Simulation summary

With DFT-PBEsol, we obtain for ordered HgSe0.75S0.25 (Cm) a bulk modulus of 53 GPa.
With PET-OMAD-S+D3(BJ) (machine-learned potential), we obtain for ordered Hf0.5Zr0.5H2S2 (C2/m) a bulk modulus of 18 GPa.
With DFT (r2SCAN), we obtain for Au7In2Ga2 (C2/m) (remark: doubtful: it relaxed to a cell whose proportions differ from the given one's by over 8%) a bulk modulus of 92 GPa.
With MACE-MPA-0 (machine-learned potential), we obtain for NiPtCoFe (R3m) (remark: doubtful: the cell is unstable against strain in DFT) a bulk modulus of 190 GPa.
Calculations on ordered Li3AcAs0.5P1.5 (Cm) with DFT-PBEsol yield a bulk modulus of 55 GPa.
With DFT-PBEsol, we obtain for ordered Sc0.2In0.8N (I4/m) a bulk modulus of 185 GPa.
Calculations on SnAu3In (Pmmn) with PET-MAD-S 1.6 (machine-learned potential) yield a bulk modulus of 78 GPa.
With DFT (r2SCAN), we obtain for SnZnCs2Se4 (I-42m) a bulk modulus of 22 GPa.
Calculations on Pb3Se2S (Cmcm) with DFT (r2SCAN) yield a bulk modulus of 52 GPa.
With PET-MAD-S 1.6+D3(BJ) (machine-learned potential), we obtain for ordered SrSi0.25Ge0.75F (Pm) a bulk modulus of 63 GPa.
With MACE-MPA-0 (machine-learned potential), we obtain for VRuCoGa (F-43m) a bulk modulus of 212 GPa.
With PET-OMat-S (machine-learned potential), we obtain for Ti6ZrN7 (I4/mmm) a bulk modulus of 264 GPa.
Calculations on Mn2WSi (Cmmm) with PET-OMat-S (machine-learned potential) yield a bulk modulus of 273 GPa.
Calculations on SnMgP (P4/nmm) with DFT-PBEsol yield a bulk modulus of 40 GPa.
With EAM (force field), we obtain for NiPd4Ag3 (Fmmm) a bulk modulus of 156 GPa.
Calculations on AlMg2NaSe4 (I-42m) with PET-MAD-S 1.6 (machine-learned potential) yield a bulk modulus of 42 GPa.
Calculations on In2Al2GaBP6 (Cm) with PET-MAD-S 1.6+D3(BJ) (machine-learned potential) yield a bulk modulus of 85 GPa.
Calculations on ScLuCF2 (C2/m) with PET-MAD-S 1.6+D3(BJ) (machine-learned potential) yield a bulk modulus of 102 GPa.
With PET-OMAD-S (machine-learned potential), we obtain for Al6AgCu3Sc2 (P-6m2) a bulk modulus of 101 GPa.
Calculations on Hf2MnIr (P4/mmm) with DFT-PBEsol yield a bulk modulus of 206 GPa.
With PET-OMat-S (machine-learned potential), we obtain for GaNi2La (P6_3/mmc) a bulk modulus of 81 GPa.
Calculations on In4PdSr (Cmcm) with DFT (r2SCAN) yield a bulk modulus of 56 GPa.
Calculations on yttrium disulfide (YS2) (C2/m) with DFT-PBEsol yield a bulk modulus of 77 GPa.
Calculations on NiPdF2 (R-3m) with DFT-PBEsol yield a bulk modulus of 53 GPa.